{"compound": "Te3SeO8", "space_group": "C2", "method": "MS-B86bl", "electron effective mass [m₀]": 0.97}
{"compound": "SrTaNO2", "space_group": "#108", "method": "DFT-HSE06", "electron effective mass [m₀]": 0.55}
{"compound": "potassium hexafluoroantimonate (KSbF6)", "space_group": "#148", "method": "MS-B86bl", "electron effective mass [m₀]": 1.04}
{"compound": "ordered Cd0.5Zn0.5Se0.25Te0.75", "space_group": "#156", "method": "DFT-r2SCAN", "electron effective mass [m₀]": 0.11}
{"compound": "Ba2Mg2P2O", "space_group": "#139", "method": "DFT-r2SCAN", "electron effective mass [m₀]": 0.25}
{"compound": "GaAl2As3", "space_group": "C222", "method": "DFT-PBEsol", "remark": "doubtful", "electron effective mass [m₀]": 0.11}
{"compound": "SiBiSe3", "space_group": "#148", "method": "rVV10", "electron effective mass [m₀]": 0.13}
{"compound": "Ga2SSe2", "space_group": "#109", "method": "DFT (LDA)", "electron effective mass [m₀]": 0.19}
{"compound": "MgCdZnTe3", "space_group": "#1", "method": "DFT-PBEsol", "electron effective mass [m₀]": 0.11}
{"compound": "LiZrIrPb", "space_group": "#216", "method": "DFT-HSE06", "electron effective mass [m₀]": 4.50}
{"compound": "BeOsSi", "space_group": "#107", "method": "TM", "electron effective mass [m₀]": 0.51}
{"compound": "BaPbSO6", "space_group": "#149", "method": "TASK", "electron effective mass [m₀]": 0.62}
{"compound": "AuGaTeSe", "space_group": "#24", "method": "mBJ", "remark": "doubtful: the gap is so narrow that the bands may be inverted", "electron effective mass [m₀]": 0.04}
{"compound": "VN2F4", "space_group": "P-1", "method": "HSE06+D3(BJ)", "remark": "doubtful", "electron effective mass [m₀]": 9.20}
{"compound": "ordered Hg0.2Mg0.8S", "space_group": "#119", "method": "DFT-r2SCAN", "electron effective mass [m₀]": 0.32}
{"compound": "ordered CdS0.4Se0.2Te0.4", "space_group": "#160", "method": "AK13", "electron effective mass [m₀]": 0.22}